According to PET-OMat-S (machine-learned potential), cubic PdCa₃Ba (No. 221) has a V/N of 39 A^3/atom.
According to r²SCAN, tetragonal Mo₂CaO₄ (No. 141) ([100] axis strained uniaxially by +3.6%) has a lowest ω_opt(Γ) (< 0 if imaginary) of -166.8 cm^-1.
According to HSE06, Y2BiO2 (I4/mmm) (+1.5% uniaxial strain along [100]) has an electronic density of states near the Fermi level (within about 0.2 eV) of 0.101 states/eV per atom and a uniaxial normal stress (compression negative) of 1.381 GPa.
At the PET-OMat-S (machine-learned potential) level, hexagonal GaV₄SiN₂ (No. 187) shows a lowest ω_opt(Γ) (< 0 if imaginary) of 108.1 cm^-1.
According to HISS, V4Se3S5 (Cm) has a largest single-site spin moment (m_max) of 1.633 μ_B.
At the PBEsol level, tetragonal NiCoTe₂O₂ (No. 99) shows a lowest ω_opt(Γ) (< 0 if imaginary) of 43.30 cm^-1.
At the r²SCAN level, Ba8Ge2AsP (I4/mmm) shows a V/N of 41 A^3/atom.
According to PET-MAD-S 1.6 (machine-learned potential), tetragonal SnAl₄As₂Se (No. 121) has a B0 of 60 GPa.
According to r²SCAN, cubic PdFe₄Nb (No. 216) (remark: without LO-TO splitting) has a highest-frequency Γ mode without LO–TO splitting of 423 cm^-1.
According to PBEsol, monoclinic MoCrLa₂O₈ (No. 5) ([001] axis strained uniaxially by +1%) (remark: without LO-TO splitting) has a highest-frequency Γ mode without LO–TO splitting of 821 cm^-1.
At the HSE06 level, cubic SnSr₆O₈ (No. 225) shows a calculated electronic band gap of 4.0 eV.
At the HISS+SOC level, monoclinic Ti₂NiHfSi₄ (No. 6) shows an electronic density of states near the Fermi level (within about 0.2 eV) of 0.365 states/eV per atom.
At the WC level, tetragonal ZnRuNbHf (No. 139) (+3.38% shear, axes [001] and [110]) shows a calculated electronic band gap of 0.0 eV.
According to r²SCAN, CsKTiF6 (P312) has an E_f of -3.5 eV per atom.
At the SevenNet-l3i5+D3(BJ) (machine-learned potential) level, Na6OS2 (P-3m1) shows a Voigt–Reuss–Hill shear modulus of 23.42 GPa, an isotropic Young's modulus in the Voigt–Reuss–Hill (VRH) scheme of 57.81 GPa, an elastic constant C11 of 62.45 GPa, an elastic constant C12 of 16.43 GPa, an elastic constant C13 of 25.63 GPa and an elastic constant C33 of 67.58 GPa.
According to LDA, monoclinic Zn₅CdSSe₅ (No. 8) has a harmonic average of the effective mass of holes over crystal directions of 0.265 m_0.
At the HSE06 level, β-InCl shows a calculated electronic band gap of 2.0 eV.
At the r²SCAN level, CuAu2In (P4/mmm) shows a V/N of 17 A^3/atom.
According to PBEsol, monoclinic AlIn₃N₃As (No. 6) has an E_f of -0.1 eV per atom.
At the HSE06 level, trigonal AuBa₂ (No. 164) (+1.5% shear, axes [112̄0] and [0001]) shows an electronic density of states near the Fermi level (within about 0.2 eV) of 0.694 states/eV per atom, a mean Fermi speed of 4.911 10⁵ m/s, a strain-induced change in total energy of 0.154 meV per atom and a shearing stress (τ) of 0.063 GPa.
According to PET-OMat-S (machine-learned potential), rhombohedral LiKCsP (No. 160) has an elastic constant C44 of 3.15 GPa and a Poisson's ratio (Voigt–Reuss–Hill average) of 0.211.
According to PBEsol, orthorhombic SnAg₂BaS₄ (No. 23) (under uniaxial strain of -3.6% in the [010] direction, other dimensions fixed) has a lowest ω_opt(Γ) (< 0 if imaginary) of 41.61 cm^-1.
At the GW (G0W0 from HSE06) level, rhombohedral Ga₃BP₄ (No. 160) ([0001] axis strained uniaxially by +2%) shows a calculated electronic band gap of 1.9 eV.
According to PET-MAD-S 1.6 (machine-learned potential), monoclinic PbGe (No. 12) (at 2 gigapascals) has a V/N of 31 A^3/atom.